[transition-state theory on r2SCAN+rVV10] amorphous HfO2 with 6.7 OH per nm², H2 adsorbed on a full inhibitor layer of ethanol (bound by EtOH + OH* → C2H5O* + H2O; 5.9 per nm²), 1.19 nm² cell, gas at 10 Pa (remark: this method missed its lab check on layers' densities and losses; one patch of a glass that a learned potential made; the reference surface relaxed to a lower form): log10 of the equilibrium fractional coverage by the intact molecule, ignoring reactions (250 °C) = -8.5